According to SevenNet-l3i5 (machine-learned potential), the (110) surface of RuNi (space group P4/mmm) (10.9 Å film) has a surface energy of 2.3 J/m^2.
According to PET-OMat-S (machine-learned potential), YHfTi2 (space group Pmm2) has an atomic volume of 22 Å^3/atom.
According to PET-OMat-S (machine-learned potential), the point defect Sn(As) in Rh2As (space group Fm-3m) (1 in 8) has a substitution energy E_sub of 1.0 eV.
At the PBE level, MoGeSi (space group P2_1/m) shows a formation energy per atom of -0.3 eV/atom.
At the PBEsol level, the (11-20) surface of WC-type TaC (space group P-6m2) (7.6 Å film) shows a surface energy of 2.8 J/m^2. In the lab, TaC (phase not stated) shows a mean surface energy of 1.29 J/m² (1373 K).
According to LDA, a (11-20) film of LiPd (about 10 Å thick) has a work function Φ of 3.7 eV.
According to LDA+U, the (1 0 0) surface plane of Na2LiCo3O6 (space group C2/m) (18.9 Å film) has a calculated E_g^dir of 1.571 eV.
At the PBEsol level, the neutral point defect V(Cu) in CuAlTe2 (space group P-3m1) (36-atom cell) shows a mean outward NN displacement Δr around the defect of -0.004 angstrom and a maximum host-atom displacement of 0.118 angstrom.